## Au5Al3 in Cmmm
GGA-PBEsol results
E_form: -0.3 eV/atom

## Ta4Re in I4/m, at 15 GPa
GGA-PBEsol results
atomic volume: 16 Å^3/atom